Simulation summary

| compound | symmetry | system | theory | remark | result |
|---|---|---|---|---|---|
| SiH3SiHSiH3 on Ni/Si-terminated NiSi(111) with 0.6 iPr-dad nm⁻² preadsorbed | - | 1.54 nm² cell, iPr-dad: 1,4-diisopropyl-1,4-diazabutadiene | rev-vdW-DF2 | this method missed its lab check on clean surfaces | reaction energy of formation from gaseous SiH4 and gaseous H2 -1.21 eV |
| boron nitride | F-43m | nearest-neighbor O(N)–Si(B) pair, charge +1, spin 1/2, about Cs symmetry, nucleus: N with 3 B at 1.56 to 1.57 Å and 1 Si at 1.69 Å, 3.09 Å from the atom with the most spin, mean of 2 alike | PBEsol on HSE06 geometries | this charge is never the stable one | isotropic hyperfine parameter A_iso of ¹⁴N 4.75 MHz; ¹⁴N anisotropic hyperfine constant b (A∥ = a + 2b) 0.99 MHz; CQ(¹⁴N) -0.63 MHz; net unpaired spin inside the atomic Voronoi polyhedron 0.021 electrons |
| near-interfacial germanium vacancy in a SiO2/Si0.5Ge0.5 heterostructure ((001) orientation, Si0.5Ge0.5 strained to match Si) | - | 3.3 Å from interface 2 on the Si0.5Ge0.5 side, at a site with 2 Ge and 2 Si nearest neighbours | r²SCAN | one site in one model; one charge is only metastable; a nearby site is lower; a lower state of another sort isn't counted; includes a wider rearrangement of the stack; its rebonding leaves an atom further out short of a bond; not converged with the cell's size; the same calculation in HSE06 missed its lab check | (-1/-2) charge transition level above the VBM of Si0.5Ge0.5 1.09 eV |
| gas-phase dissociative ionization e⁻ + Si(NH2)(NMe2)2 → Si(NH2)(NMe2) + NMe2⁺ (rearranged) + 2 e⁻ | - | - | CCSD(T)//ωB97X-D3(BJ) | not checked against measurements | thermochemical onset at 0 K 7.59 eV |
| luzonite-type Ga0.75Al0.25As | - | Sb(Al) center, ordered alloy, elemental reference states for all atomic chemical potentials | r2SCAN with HSE06 band edges | not checked against measurements | ΔHf (EF = E_VBM + Eg/2) 2.90 eV; favored charge state for the Fermi level at the gap center 1 e |
| NNb | P-6m2 | Au dopant on a N site | RPBE on r2SCAN geometries | not checked against measurements | dissolution energy of Au with bulk Au and N2 as reference states 10.03 eV |
| w-AlN with 6.25% O on the anion sublattice and 2.08% compensating vacancies on the cation sublattice | - | (0001) film at -3% biaxial strain, Al47N45O3 cell, uniform polarization reversal through the layered hexagonal structure | r2SCAN+rVV10 | - | Ps = ΔP/2 along the c axis 145.6 μC/cm2; average displacement of the anions with respect to the cations 1.272 angstrom; average effective charge carried by an anion during switching -2.83 e |
| amorphous In-Ga-Zn oxide (In:Ga:Zn = 3:2:1) | - | H atom (of a hydroxyl; nearest O at 1.002 and 1.54 Å; its O has Ga at 1.90 Å (which has 5 O), Zn at 1.95 Å (4 O), In at 2.65 Å (6 O)) at interstitial H (charge -1; as a hydroxyl; nearest metals Ga at 2.4 Å, Ga at 2.5 Å, Zn at 2.5 Å, In at 2.7 Å and In at 2.7 Å) | LAK on r2SCAN geometries | such values missed their lab check, which had only other elements; a learned potential made the glass; it may ionize in a larger cell; metals trap two of the electrons, and in HSE06 such forms are almost never as stable as charge +1 | ²H quadrupole coupling C_Q (eQV_zz/h) 0.174 MHz; EFG asymmetry parameter η 0.13 |